Crystal & Method & Remark & Migration energy of the Si–vacancy pair on Rh sites along [310] [eV] & Migration energy of the Si–vacancy pair on Rh sites along [$\bar{1}$30] [eV] & Migration activation energy E$_m$ of interstitial(cy) Si parallel to [310] [eV] & Migration activation energy E$_m$ of interstitial(cy) Si parallel to [$\bar{1}$30] [eV] \\
\hline
intergranular diffusion of Si along the Σ5 (001) twist grain boundary of fcc Rh & RPBE & the same calculation in r2SCAN missed its lab check & 0.57 & 0.56 & 1.39 & 1.41 \\